We ran DFT-PBEsol on VGeS4 (I41md, no. 109) (remark: doubtful: the cell and its end members may not have kept one structure) and found that its energy of mixing from VS2 and GeS2 in the P42/mnm structure is -8.098 meV/atom.